DFT results

| compound | space group | functional | calculated electronic band gap [eV] | experiment |
|---|---|---|---|---|
| SnNbCl7 | Cm | HSE | 2.5 | - |
| Mg2GeO4 | Imma | HSE | 4.9 | Mg2GeO4 (spinel, Fd-3m): optical gap = 5.1 eV (film, spectroscopic ellipsometry) |
| delafossite CuAlO2 | R-3m | HSE | 3.5 | - |
| monoclinic AlNbO4 | C2/m | DD-r2SCANH with spin-orbit coupling | 6.3 | - |